Simulation summary

LAK on r2SCAN geometries predicts that an H atom (neighbours Zn at 1.66 Å (which has 3 O), Zn at 1.76 Å (3 O); nearest O at 2.67 and 2.84 Å) at an O vacancy holding one H (charge 0; as H on metal; the missing O was bonded to 1 Ga and 3 Zn; nearest metals Zn at 1.8 Å, Zn at 2.0 Å, Ga at 2.2 Å, Zn at 2.5 Å and Zn at 3.2 Å) in amorphous In-Ga-Zn-O (In:Ga:Zn = 1:3:6) (remark: not checked against measurements; a learned potential made the glass; this form is never the stable one in HSE06) has a ¹H a_iso of 63.2 MHz, a weakest principal hyperfine coupling to the hydrogen-1 nucleus of 59.5 MHz, an intermediate-magnitude principal value of the ¹H hyperfine tensor of 60.0 MHz and a ¹H hyperfine coupling tensor principal component (largest in magnitude) of 70.0 MHz. optB86b-vdW on r2SCAN geometries gives Mg(Mo) in MoC (space group No. 187) (rich limits set by the pure elements or spontaneous vacancies, ignoring other compounds) (remark: not checked against measurements) a Mg impurity formation energy in the Mo-rich limit, referenced to bulk Mg of 3.51 eV and a Mg impurity formation energy in the C-rich limit, referenced to bulk Mg of 3.06 eV. r2SCAN on HSE06 geometries gives Mg on Hf's site next to Sr on Hf's site in HfZrO4 (space group Pc) (polar orthorhombic phase, Hf and Zr in alternate (001) planes, charge -1, spin 1/2, about C1 symmetry, nucleus: O with 2 Zr at 2.11 to 2.22 Å, 1 Hf at 2.18 Å, 1 Mg at 2.24 Å and 1 O at 2.40 Å, 3.14 Å from the atom with the most spin) (remark: this charge is never the stable one; the sign means little, as η is near 1) a ¹⁷O quadrupole coupling constant of -1.44 MHz. PBEsol on HSE06 geometries gives Au on Al's site in wurtzite AlN (space group P63mc) (charge 0, spin 1, about C1 symmetry, nucleus: N with 3 Al at 1.87 to 1.88 Å and 1 Au at 2.17 Å, 2.17 Å from the atom with the most spin) a ¹⁴N Fermi contact hyperfine constant of 8.99 MHz, a nitrogen-14 anisotropic hyperfine parameter (A∥ − a)/2 of 7.33 MHz, a ¹⁴N NQCC of 3.48 MHz and a ∫(ρ↑ − ρ↓) dV over the atom's Voronoi cell of 0.325 electrons. r2SCAN+rVV10 gives the band of the symmetric N-C stretch of CH3 bonded to N (3 modes per cell) at the reacting site after the step Ge-H* + Hf(NMe2)4 → Ge-Hf(NMe2)3* + HNMe2 on hydrogen-terminated germanium (111) with one hydrogen atom on every surface atom (1.2 nm² cell) (remark: the product may have lower forms) an intensity-weighted band centre (harmonic) of 967 cm-1 and an ω_harm (D in place of H) of 839 cm-1. RPBE on r2SCAN+rVV10 geometries gives a shorted metal-ferroelectric-metal structure of Pca2_1 HfO2(001) with W(110) as top and bottom electrodes (8 cation planes thick, bcc W strained to fit the film, abrupt single-domain model, polarization counted from cubic fluorite, with 1 O removed for each outermost cation at its top interface, polarized away from the top interface) (remark: not checked against measurements; includes any change in the interface's reconstruction) an uncorrected oxygen removal energy at the stoichiometric interface with respect to O2 at 0 K of 3.62 eV per O removed. DD-r2SCAN predicts that Nb(C) in diamond (C) (net spin 1 μB at charge 0 and 2 μB at charge -1) (remark: such values missed their lab check) has a PL band width W(0 K) for electron capture by the 0 state of 0.16 eV and an emission linewidth at 0 K for hole capture by the -1 charge state of 0.14 eV. r2SCAN molecular dynamics gives the N knock-on in GaN (space group No. 186) (wurtzite structure, bonded to 4 Ga, 192-atom cell at 0 K, kicked along [0.19 0.81 -1 0.17], 14° from pointing at a bonded neighbour, on a line that passes 0.5 Å from the Ga atom 1.9 Å ahead) (remark: not checked against measurements) a stored energy of the relaxed damage for a recoil energy of 20.6 eV of 6.48 eV. HSE06 on r2SCAN geometries predicts that an interstitial Ge in organosilicate glass (SiCOH) with CH2 making up a quarter of the inter-silicon bridges (charge 0, mean over cells' lowest sites) (remark: not checked against measurements; the glass is a bond-switching model) has an E_sol (ref. free Ge atom) of -1.55 eV. r2SCAN gives a periodically ordered alloy containing 1 Se_As per 8 As lattice sites in GaAs (space group No. 216) (neutral Ga8As7Se cell of symmetry F-43m) (remark: good to about 1 Å³) a misfit volume per Se solute atom with respect to the pure host of 8.7 Å3. r2SCAN on HSE06 geometries gives Mn(B) in BN (space group No. 216) (charge -1, spin 5/2, about Td symmetry, nucleus: B with 4 N at 1.56 to 1.57 Å, 4.44 Å from the atom with the most spin, mean of 12 alike) an e²qQ/h for ¹¹B of 0.08 MHz and a ∫(ρ↑ − ρ↓) dV over the atom's Voronoi cell of 0.000 electrons. r2SCAN gives V(F)–O(F) in cubic CaF2 (in its lowest form at each charge) (remark: not checked against measurements) a donor level (+1/0) above E_v of 2.56 eV, a pressure coefficient of ε(+1/0) − E_V of -11 meV/GPa and a d[E_C − ε(+1/0)]/dP of 78 meV/GPa. r2SCAN+rVV10 gives non-centrosymmetric orthorhombic Pca21 HfO2 with Se on 1.56% of the anion positions (stress-free, Hf32O63Se cell, uniform polarization reversal with the polar and spacer layers swapping roles) (remark: this method missed its lab check; real films switch at far lower fields) a homogeneous-switching coercive field from the path's steepest slope, forward of 13.0 MV/cm and an intrinsic E_c from the steepest slope of the path (backward) of 12.7 MV/cm. r2SCAN with half a core hole predicts that the O atom (of those within 4 Å) whose 1s level changes most at an O vacancy (charge +2) in InGaZnO4 (amorphous, low density, 5.53 g/cm³) (remark: such values missed their lab check; a learned potential made the glass; some sites include a lasting rearrangement of the glass) has a ⟨E_onset⟩ of the O K edge (mean of 3 sites coordinated to 2 In + 1 Ga + 1 Zn, σ_abs = 0.25 Mb, broadening 1 eV, aligned to exp. ZnO peak) of 531.38 eV, a ⟨E_onset⟩ of the O K edge (mean of 4 sites coordinated to 1 In + 1 Ga + 1 Zn, σ_abs = 0.25 Mb, broadening 1 eV, aligned to exp. ZnO peak) of 531.58 eV, a ⟨E_onset⟩ of the O K edge (mean of 4 sites coordinated to 1 In + 1 Ga + 2 Zn, σ_abs = 0.25 Mb, broadening 1 eV, aligned to exp. ZnO peak) of 531.93 eV, a site-averaged O K-edge XANES centroid (33 sites, range 528–548 eV, broadening 1 eV, aligned to the experimental ZnO peak) of 538.62 eV, a center of gravity of the O K-edge absorption spectrum between 528 and 548 eV (broadened by 1 eV, calibrated against the measured peak of ZnO, lowest of 33 sites) of 537.95 eV and a centre of gravity of the oxygen K-edge X-ray absorption from 528 to 548 eV, with 1 eV broadening and the energy scale set by the measured ZnO peak, largest of 33 site values of 539.39 eV. HSE06 ΔSCF on r2SCAN geometries gives Ti on Ge's site in α-quartz GeO2 (space group P3121) (charge 0, atom: Ge with 4 O at 1.74 to 1.76 Å, 3.2 Å from the defect) (remark: such values missed their lab check) a Ge 2p core-level shift relative to the perfect crystal of -0.14 eV. HSE06 predicts that Tc(Zr) in monoclinic ZrO2 (space group No. 14) (charge +2, spin 1/2, about C1 symmetry, nucleus: O with 1 Tc at 2.15 Å, 3 Zr at 2.18 to 2.31 Å and 2 O at 2.38 to 2.44 Å, 2.15 Å from the atom with the most spin) has a ¹⁷O isotropic hyperfine coupling constant of 2.52 MHz, an electron–nuclear dipolar coupling constant T for ¹⁷O (A∥ = A_iso + 2T) of 3.16 MHz, a ¹⁷O quadrupole coupling constant of -4.11 MHz, an asymmetry of the EFG tensor of 0.25, a ∫(ρ↑ − ρ↓) dV over the atom's Voronoi cell of -0.007 electrons and a p contribution to the site's PAW-sphere spin magnetisation of -0.012 electrons. HISS predicts that a V_O–NH complex near the o-Hf0.5Zr0.5O2(100)/a-Al2O3 interface (0.0 Å into the amorphous Al2O3 from interface 1) (remark: one site in one model; the passivant doesn't stay bonded at the defect; the same calculation in HSE06 missed its lab check) has an ε(+4/+3) − E_VBM (orthorhombic Hf0.5Zr0.5O2) of 2.00 eV, an ε(+3/+2) − E_VBM (orthorhombic Hf0.5Zr0.5O2) of 2.39 eV and an ε(+2/0) − E_VBM (orthorhombic Hf0.5Zr0.5O2) of 2.53 eV. PBEsol gives the band of the symmetric Si-H stretch of SiH2 bonded to Cl and O (one mode per cell) at the reacting site after the step O-SiMe3* + SiH2Cl2 → O-SiH2Cl* + SiMe3Cl (earlier: SiMe3(NMe2) binds at O-H and loses NMe2 as HNMe2) on α-cristobalite SiO2(101) surface with 4.9 single silanol groups per nm² (1.6 nm² cell) (remark: not checked against measurements; the product may have lower forms; rough, from few k-points) a total in-plane IR intensity per cell (both components added) of 60 km/mol. r2SCAN gives wurtzite ZnO with Cd on 25% of the cation sites ((0001) film at +3% biaxial strain, one quasi-random Zn36Cd12O48 cell, lowest unconstrained path found for polarization reversal in 48 formula units) (remark: not checked against measurements) a polarisation switching barrier of 40.7 meV per formula unit. r2SCAN gives an extra Ni atom in amorphous GeSe (charge +1, Fermi level at mid-gap, mean over cells' lowest sites) (remark: not checked against measurements; a learned potential made the glass; charge or spin leaves the guest in some cells) an insertion energy relative to bulk Ni of -0.21 eV and an E_sol (ref. free Ni atom) of -4.80 eV. r2SCAN-D4/SMD//B3LYP-D4 with no outer waters predicts that the aqueous equilibrium [Sn(H2O)5]²⁺ + NH2OH ⇌ [Sn(NH2OH)(H2O)4]²⁺ + H2O (ligand, in any protonation state: hydroxylamine) (remark: the same calculation in ωB97M-V/SMD missed its lab check; the method's mean absolute error on like measurements is 10.1 log units) has a log₁₀ K_bind (25 °C) of 5.4. HSE06 ΔSCF on r2SCAN geometries gives Y(Al)–Ge(Al) in alpha-Al2O3 (space group No. 167) (charge -1, atom: O with 2 Al at 1.80 to 1.92 Å, 1 Y at 2.05 Å and 1 Ge at 2.16 Å, 2.0 Å from the defect) (remark: such values missed their lab check) an O 1s core-level shift relative to the perfect crystal of -1.34 eV. r2SCAN gives an In atom (bonded to 6 O at 2.12 to 2.36 Å) in amorphous In-Ga-Zn-O (In:Ga:Zn = 1:1:2) (defect-free, quenched sample 8) (remark: such values missed their lab check, which had only other elements; a learned potential made the glass; the sign means little, as η is near 1) a quadrupole coupling constant C_Q of ¹¹⁵In of -159 MHz and an asymmetry η_Q of the quadrupole coupling tensor of 0.92. LDA predicts that Hf0.5Zr0.5O2 (polar orthorhombic, Pca2_1) with La on 6.25% of cation sites and O-site vacancies of which 1.56% of O sites are compensating and 1.56% uncompensated (stress-free, one quasi-random Hf15Zr15La2O62 cell, uniform polarization reversal with oxygen crossing the cation planes, through Pbcm) (remark: not checked against measurements; an electronic state is unsure) has a ΔE between final and initial polarization states, E_final − E_initial, with dopants kept on their original sites of 3.1 meV per formula unit. ωB97M-V//ωB97X-D3(BJ) gives the gas-phase dissociation VHEt3⁺ (rearranged) → VHEt2 + C2H5⁺ (remark: not checked against measurements) a ΔE_diss(0 K) of 4.17 eV. r2SCAN ΔSCF gives V(O)–Ti(Hf) in HfSiO4 (space group No. 141) (charge +2, atom: Hf with 7 O at 2.06 to 2.35 Å, 2.4 Å from the defect) (remark: such values missed their lab check, which had only other elements; the frozen core may make Hf's shifts 10 to 20% too large) a Hf 4f core-level shift relative to the perfect crystal of 0.74 eV, an initial-state Hf 4f binding-energy shift with respect to the pristine crystal of 0.71 eV and a final-state relaxation contribution to the Hf 4f BE shift from the perfect-lattice value of 0.03 eV. r2SCAN+rVV10 gives HfO2:(Sc,Mo) in the polar Pca2₁ phase, on 6.25% and 3.12% of cation sites respectively (stress-free, one quasi-random Hf29Sc2MoO64 cell, uniform polarization reversal through the tetragonal structure) a volume per cation site at the transition state of 33.17 Å3 and a calculated E_gap (at the transition state) of 2.5 eV. LAK on r2SCAN geometries gives an O atom (bonded to 3 In and 1 Ga; 3.26 Å from the defect) at interstitial H (charge +1; as a hydroxyl; nearest metals In at 2.6 Å, In at 2.6 Å, In at 2.7 Å, In at 2.7 Å and In at 2.8 Å) in amorphous In-Ga-Zn-O (In:Ga:Zn = 5:1:3) (remark: such values missed their lab check; a learned potential made the glass) a nuclear quadrupole coupling constant C_Q of ¹⁷O of -2.32 MHz. rev-vdW-DF2 predicts that a bilayer of α-In2Se3-type Al2Te3 (fourfold side down) in AbBcA BaAcB stacking (sites lettered from the bottom, anions in capitals) (remark: not checked against measurements; rough, as the gap is nearly or fully closed) has an E_v vs. top-surface vacuum level of -5.706 eV and an E_CBM w.r.t. the vacuum above the top surface of -5.672 eV. HSE06 ΔSCF on r2SCAN+rVV10 geometries gives a surface Ti atom (bonded to 5 O, and to N of the adsorbate; 1.6 Å below the adsorbate-free surface's top heavy atom; one of 2 alike) beside intact adsorbed N2H4 on surface-hydroxylated anatase TiO2(001) (4.7 OH_t/nm²) (coverage 0.78 per nm²) (remark: the real surface's full reconstruction is left out; less sure for a transition metal in a compound) a Ti 2p3/2 binding energy shift relative to the substrate peak of -0.17 eV. r2SCAN-D4//ωB97X-D3(BJ) gives W(OH)2F4 + H2O → W(OH)3F3 + HF (gas-phase protonolysis) (remark: the same calculation in ωB97M-V missed its lab check on transition metals' reaction enthalpies) an enthalpy of reaction at 298 K of 24.7 kJ mol⁻¹. r2SCAN predicts that H(i)–H(i) in ferroelectric orthorhombic HfO2 (charge -2, C1 symmetry, local vibrational mode: the 3rd highest of 6) has a Δω_harm (H → D at both defect H atoms) of -391.7 cm-1 and a harmonic isotopic frequency ratio ω_H/ω_D (D substituted at both H sites of the defect) of 1.389.